- bare Cu(111), surface Cu atom (bonded to 9 Cu, and to Mo of the adsorbate; 0.1 Å below the adsorbate-free surface's top heavy atom) beside the adsorbed product of the step MoOCl4 → MoOCl3* + Cl*, coverage 1.14 per nm²: r²SCAN+rVV10 (remark: may be in another magnetic state; the product may have lower forms) lower end of the Cu–Cu bond-length range 2.42 angstrom, longest Cu-Cu bond distance 2.60 angstrom, surface–adsorbate Cu–Mo bond length 2.46 angstrom